DFT results

amorphous InGaZnO4 with 6.9 OH per nm², Zn atom (in C2H5Zn; bonded to C, and to 2 O of the surface) of the adsorbed product of the step O-H* + ZnEt2 → O-ZnEt* + C2H6, coverage 0.86 per nm² by PBEsol ΔSCF on r2SCAN+rVV10 geometries (remark: not checked against measurements; one small patch, and a learned potential made the glass; the surface is metastable, as it has a lower form; the product may have lower forms) → core-level Zn 2p3/2 binding-energy shift (relative to Zn bonded to 2 C in gaseous ZnEt2) -1.59 eV
hydroxylated wurtzite ZnO(0001), with 5.6 bridging OH per nm², surface Zn atom (bonded to 3 O, and to S of the adsorbate; 1.1 Å below the adsorbate-free surface's top heavy atom) beside reacted EtSH (split into C2H5S (on Zn) and H (on O)), coverage 0.92 per nm² by PBEsol ΔSCF on r2SCAN+rVV10 geometries (remark: its lab check passed, but had no case like this; the slab has an unscreened polarization field; the slab's own field lowers the top's lines by roughly 0.2 eV against the substrate's; other products may be lower) → core-level Zn 2p3/2 binding-energy shift (relative to the substrate's own line) 0.35 eV